Q: What does r2SCAN ΔSCF on r2SCAN+rVV10 geometries give for a surface Hf atom (bonded to 6 O, and to N of the adsorbate; 1.0 Å below the adsorbate-free surface's top heavy atom; one of 2 alike) beside intact adsorbed SiH(NMe2)3 on bare monoclinic HfO2(-111) (coverage 0.76 per nm²) (remark: its lab check passed, but had no case like this; its calibration, in a metal, may not carry over; less sure for a transition metal in a compound)?
A: The E$_{B}$(Hf 4f7/2) (adsorbate-free surface E$_{vac}$ = 0, calibrated to one experimental line) is 21.61 eV.